Calculated properties

Calculations on Cd2Be3Se5 in I-4m2 with HSE06 yield a cell volume per atom of 21.3 Å^3/atom.